Calculated properties

formula, case, functional, remark, quadrupole coupling C_Q of ⁷¹Ga [MHz]
a-InGaZnO4 at a low density of 4.75 g/cm³, "Ga atom (bonded to 4 O; 2.78 Å from the defect) at an O vacancy holding two H (charge +2; as one H on metal and a hydroxyl; the missing O was bonded to 1 Ga and 2 Zn; nearest metals Ga at 1.8 Å, Zn at 2.5 Å, Zn at 2.8 Å, In at 3.1 Å and Ga at 3.7 Å)", LAK on r2SCAN geometries, "such values missed their lab check; a learned potential made the glass; the sign means little, as η is near 1", -14.8